Calculated properties

| Compound | Symmetry | System | Method | Remark | Result |
|---|---|---|---|---|---|
| Al | Fm-3m | Ta on Al's site | r²SCAN | the same calculation in PBEsol missed its lab check | diagonal component of the isotropic elastic dipole tensor, P11 = P22 = P33 (positive for lattice expansion) 0.9 eV |
| clean Si(001)-(2×1) | - | reaction NH3(g) → NH2* + H* (dissociative adsorption) at the two atoms of one dimer (bare Ge and bare Ge), lateral cell area of 2.36 nm² | RPBE//r²SCAN+rVV10 | r2SCAN+rVV10 missed its lab check on barriers | ETS relative to separated reactants 0.69 eV; reverse barrier height Eb,rev 1.10 eV |
| SnTaS2 (tin tantalum sulfide) | P63/mmc | relaxed using the r2SCAN functional | HSE | - | average carrier speed at the Fermi level 10.7 ×10⁵ m/s |
| aqueous cleavage of the Ge-Si bond of GeH-Si at a corner of a ten-atom cage cut from silicon and capped with H, as on a (111) face, with Si elsewhere (a cluster model of SiGe) by HF | - | 3 additional explicit water molecules, 1 M etchant, direct pathway without adduct formation | B3LYP-D4/C-PCM | this method missed its lab check; ωB97M-V's barriers for Ge and SiGe are far above those from measured etch rates | free-energy increase ΔG at 25 °C between the two states identified by ωB97M-V as setting the barrier 198.2 kJ/mol |
| α-aluminium oxide | R-3c | substitutional calcium impurity at the aluminum site (Ca_Al), -1 charge state, excluding phonon scattering by free carriers, isotropic average | PBEsol (partly with r²SCAN force constants) + T-matrix and Boltzmann transport | the same calculation in r2SCAN missed its lab check on dopants that give free carriers; the defect's scattering is probably a little low | defect concentration for a 10% reduction in lattice thermal conductivity at 300 K 4e+19 cm^-3; defect concentration for a 50% reduction in lattice thermal conductivity at 300 K 8e+20 cm^-3 |
| free-standing HfO2 slab (parent phase: antipolar orthorhombic Pbca, orientation: (010), cation layers: 6) | - | 10.0 x 5.2 x 5.0 Å reference cell for hkl, uncovered surfaces | r²SCAN+rVV10 | not checked against measurements | average surface M–O_2c bond length 1.95 Å; mean QTAIM charge of surface O with 2 nearest-neighbour cations -1.21 e; average surface M–O_3c bond length 2.08 Å; mean QTAIM charge of surface O with 3 nearest-neighbour cations -1.32 e; average surface M–O_4c bond length 2.25 Å; mean QTAIM charge of surface O with 4 nearest-neighbour cations -1.37 e |
| unsupported (100) nanosheet comprising 6 cationic layers of orthorhombic Pbcn-Hf0.5Zr0.5O2 | - | (hkl) in the 4.9 × 5.7 × 5.2 Å cell setting, Hf/Zr ordered in alternate planes, in-plane εxx = εyy = -3%, no adsorbates | r²SCAN+rVV10 | not checked against measurements; the film left that phase as it relaxed, and what it became depends on the search | vertical distance from cation layer 1 to cation layer 2, counted from the surface and averaged over the upper and lower faces 2.225 Å; vertical distance from cation layer 2 to cation layer 3, counted from the surface and averaged over the upper and lower faces 2.782 Å; vertical distance from cation layer 3 to cation layer 4, counted from the surface and averaged over the upper and lower faces 2.268 Å |
| gas-phase dissociative electron attachment e⁻ + SeMe(iPr) → SeMe⁻ + iPr | - | - | ωB97M-V//ωB97X-D3(BJ) | not checked against measurements | thermochemical threshold at 0 K 0.81 eV |
| hafnium(IV) silicate | I41/amd | zinc interstitial (Zn_i), chemical potentials referenced to the elemental phases | rev-vdW-DF2 with HSE06 band edges | a lower state may be missing; not checked against measurements | formation energy (EF = Eg/2) 3.54 eV; ground-state defect charge for EF − EV = Eg/2 2 e |
| SiF2I2 adsorbate on the silicon-terminated (112) face of tetragonal-phase WSi2 | - | - | optB88-vdW//rev-vdW-DF2 | the same calculation in rev-vdW-DF2 missed its lab check | energy of adsorption (negative = exothermic) -0.66 eV; reaction energy of formation from gaseous HF, SiH4, HI and H2 -4.56 eV |
| TaBr3 adsorbed on Si-terminated TaSi2(10-12) | - | - | detailed balance with unit sticking on optB88-vdW//rev-vdW-DF2 | the same calculation in rev-vdW-DF2 missed its lab check on binding energies; the surface itself rearranges | log10(k_des/s⁻¹) at 200 °C -28.2; log10(k_des/s⁻¹) at 300 °C -20.0; log10(k_des/s⁻¹) at 400 °C -14.3 |
| single gas-phase pair of neutral B and Ge atoms | - | interaction energy as a fraction of the bare internuclear repulsion, lowest state identified | scalar-relativistic r²SCAN | not checked against measurements | screening function of the repulsive pair potential at 0.8 Å 0.0244; screening function of the repulsive pair potential at 0.9 Å 0.0175; screening function of the repulsive pair potential at 1 Å 0.0125; screening function of the repulsive pair potential at 1.1 Å 0.00868; screening function of the repulsive pair potential at 1.2 Å 0.00562; screening function of the repulsive pair potential at 1.3 Å 0.00318 |